Computed values

balanced reaction Mo(CH₂CHCH₂)₄(g) + 24 N₂O(g) ⟶ Mo(s) + 24 N₂(g) + 10 H₂(g) + 12 CO₂(g) / ωB97M-V with measured sublimation enthalpies (remark: this method missed its lab check) / heat of reaction at 298 K (ΔH): -73.64 eV
the reaction Ru(C2H5)Cp(CO)2(g) + 2 CH3CH(CH3)OH(g) → Ru(s) + 2 CH3C(CH2)OH(g) + 7/2 C2H4(g) + 2 CO(g) / CCSD(T) with measured sublimation enthalpies / heat of reaction at 298 K (ΔH): 4.07 eV